Simulation summary

GeTe [R3m], decohesion between adjacent (11-20) planes, polar rhombohedral structure, with a stepped cut in a cell of 6.08 × 8.81 Å at 94°
functional: DFT (r2SCAN)
remark: not checked against measurements
ideal work of separation to form two relaxed surfaces in the most favorable configuration found with r2SCAN: 0.656 J/m²